Simulation summary

- Mo3V3B4 [C2], Cr_{V} center (6-fold site), sublattice concentration 1/9: MACE-MPA-0 (machine-learned potential) substitution energy E_sub 0.85 eV
- Zn5Pd4Rh [P4/mmm], Ga_{Zn} center (site 1 of 3), sublattice concentration 1/20: PBEsol substitution energy E_sub -0.15 eV
- beta-H3Fe2O3Cl, Cr_{Fe} center (4-fold site), sublattice concentration 1/8: PBEsol substitution energy E_sub -0.96 eV
- Cu3Au-type Ir3Ti, Cr_{Ti} center, sublattice concentration 1/8: PBEsol substitution energy E_sub 1.98 eV
- CrCu2S4, Au_{Cu} center in a sheet, sublattice concentration 1/8: HSE06 substitution energy E_sub 1.07 eV
- Sc7CBr12 [R3], S_{Br} center (site 3 of 4), sublattice concentration 1/24: r²SCAN substitution energy E_sub 0.20 eV
- L10 FeNi, Ir_{Fe} center, sublattice concentration 1/16: PET-OMat-S (machine-learned potential) substitution energy E_sub -0.05 eV
- Sb2Se2Te [R3m], Ni_{Sb} center (next to 3 Se and 3 Te), sublattice concentration 1/14: mBEEF (remark: doubtful: it includes the strain energy of another functional's geometry) substitution energy E_sub 0.49 eV
- NbBiBa2O6 [C2/c], Zr_{Bi} center, sublattice concentration 1/4: PBEsol substitution energy E_sub -5.36 eV
- scheelite-type zirconium germanate, Sn_{Ge} center, sublattice concentration 1/4: PBEsol substitution energy E_sub 0.71 eV
- ordered Sc0.5Al0.5N [C2/m], P_{N} center (site 1 of 4), sublattice concentration 1/16: PBEsol substitution energy E_sub 4.20 eV
- HfNbNiGe2 [C2/m], Ti substituting for Hf, 1 in 6: PBEsol substitution energy E_sub 0.24 eV
- iron vanadate [Pnc2], Ti_{Fe} center, sublattice concentration 1/4: HSE06 (remark: not the ground state; doubtful: it includes the strain energy of another functional's geometry) substitution energy E_sub -4.34 eV
- AgAu2RhMg4 [R-3m], Sn_{Mg} center (next to 3 Ag, 4 Au, 6 Mg and 1 Rh), sublattice concentration 1/16: MS0 (remark: doubtful: it includes the strain energy of another functional's geometry) substitution energy E_sub 0.56 eV
- Ca8As5S [I-4], Al_{As} center (site 2 of 2), sublattice concentration 1/10: r2SCAN+SOC (remark: doubtful: it includes the strain energy of another functional's geometry) substitution energy E_sub 2.52 eV
- Ag2KRbTe2 [P-3m1], Mn_{Ag} center, sublattice concentration 1/8: PBEsol substitution energy E_sub 1.61 eV
- Al6As5Sb [Pmm2], Zn_{Al} center (site 1 of 4), sublattice concentration 1/12: PBEsol substitution energy E_sub 0.92 eV
- Al7AgCa2 [P4mm], Li_{Ag} center, sublattice concentration 1/4: PBEsol substitution energy E_sub 0.65 eV
- Cu2C3S3 [P-1], Al_{C} center (site 1 of 3), sublattice concentration 1/12: HSE06 (remark: doubtful: it includes the strain energy of another functional's geometry) substitution energy E_sub 0.67 eV
- Hf3Zr4TaN8 [R-3m], Ti substituting for Zr (site 1 of 2), 1 in 8: HSE06 substitution energy E_sub 0.47 eV
- MgAl2O4 spinel [Fd-3m], Zn substituting for Al, 1 in 16: HSE06 (remark: doubtful: it includes the strain energy of another functional's geometry) substitution energy E_sub 7.00 eV
- In3Ga3As5Sb [Pmm2], P substituting for Sb, 1 in 4: PBEsol substitution energy E_sub -0.49 eV
- In3Ni2 [P-3m1], Lu_{In} center (11-fold site), sublattice concentration 1/18: HSE06 substitution energy E_sub -0.35 eV
- PdCaBN [P4/nmm], Sr_{Ca} center, sublattice concentration 1/16: r2SCAN+SOC (remark: doubtful: it includes the strain energy of another functional's geometry) substitution energy E_sub 0.30 eV